First-principles data

Within r²SCAN, monoclinic GaP<sub>2</sub>Se<sub>4</sub>Zr<sub>4</sub> (P2/m) is found to have a shear modulus of 35 GPa and a Young's modulus of 81 GPa.

NaTcO2 (R-3m) was studied in r²SCAN, where its shear modulus equals 67 GPa and its Young's modulus equals 173 GPa.

Within r²SCAN, monoclinic Be<sub>3</sub>Cu<sub>2</sub>Ni<sub>4</sub>Si<sub>3</sub> (P2<sub>1</sub>) is found to have a shear modulus of 87 GPa and a Young's modulus of 226 GPa.

Within r²SCAN, W2CoSn (I4/mmm) is found to have a shear modulus of 70 GPa and a Young's modulus of 181 GPa.

Within r²SCAN, cubic Pd<sub>2</sub>ScTi (Fm-3m) is found to have a shear modulus of 28 GPa and a Young's modulus of 77 GPa.

Within r²SCAN, cubic Bi<sub>2</sub>O<sub>3</sub> (Pa-3) is found to have a shear modulus of 17 GPa and a Young's modulus of 44 GPa. When Bi2O3 (β (tetragonal)) is measured, the Young's modulus is 90 GPa (490 nm film on fused quartz, (021) oriented, nanoindentation).

tetragonal Ir<sub>4</sub>Mn<sub>5</sub>PdRh (I4mm) was studied in r²SCAN, where its shear modulus equals 125 GPa and its Young's modulus equals 313 GPa.

Within r²SCAN, orthorhombic BaO<sub>2</sub>Pd (Pnma) is found to have a shear modulus of 26 GPa and a Young's modulus of 69 GPa.

Within r2SCAN+U, tetragonal Al<sub>8</sub>Mn<sub>3</sub>O<sub>16</sub>Zn (P-4m2) is found to have a shear modulus of 90 GPa and a Young's modulus of 235 GPa.

Within r²SCAN, Ti16Ru15Ag (Fm-3m) is found to have a shear modulus of 106 GPa and a Young's modulus of 274 GPa.

Within r²SCAN, orthorhombic LaNaO<sub>6</sub>Ti<sub>2</sub> (Pmc2<sub>1</sub>) is found to have a shear modulus of 83 GPa and a Young's modulus of 211 GPa.

Within r²SCAN, orthorhombic O<sub>2</sub>Po (Pbca) is found to have a shear modulus of 43 GPa and a Young's modulus of 108 GPa.